Computed values

We ran optB88-vdW//rev-vdW-DF2 on N₂O* → NO* + N* on Cp-precovered Ir(111) (1.9 Cp/nm²) (slab area 1.61 × 10⁻¹⁴ cm² per cell) (remark: the same calculation in rev-vdW-DF2 missed its lab check on clean surfaces' barriers; the layer has a lower arrangement that the search missed; the barrier may be too high, as the path starts above the reactants' lowest state; counts from the reactant's rearranged layer; the top may be too high, as its layer is in a higher form than the reactant's; the clean surface's cell may differ in width) and found that its TS energy shift, covered minus clean surface, gas-referenced is 0.04 eV.
When HCHO* → CH₂* + O* on EtCp-precovered Mo(110) (2.3 EtCp/nm²) (slab area 1.75 × 10⁻¹⁴ cm² per cell) is calculated with r²SCAN+rVV10//rev-vdW-DF2 (remark: the same calculation in rev-vdW-DF2 missed its lab check on clean surfaces' barriers; the clean surface's cell may differ in width), the TS energy shift, covered minus clean surface, gas-referenced is 0.08 eV.
We ran rev-vdW-DF2 on the surface reaction N₂O_ads → N₂_ads + O_ads on Ru(0001) with 2.9 × 10¹⁴ cm⁻² of preadsorbed CH₂CHCH₂ (slab area 1.02 × 10⁻¹⁴ cm² per cell) (remark: this method missed its lab check on clean surfaces' barriers; the clean surface's value is doubtful) and found that its TS energy shift, covered minus clean surface, gas-referenced is -0.20 eV.
When the dissociation of adsorbed H₂O₂ into 2 adsorbed OH on Rh(111) with 9.9 preadsorbed CO per nm² (slab area 1.01 × 10⁻¹⁴ cm² per cell) is calculated with optB88-vdW//rev-vdW-DF2 (remark: the same calculation in rev-vdW-DF2 missed its lab check on clean surfaces' barriers; the clean surface's value is doubtful), the TS energy shift, covered minus clean surface, gas-referenced is 0.03 eV.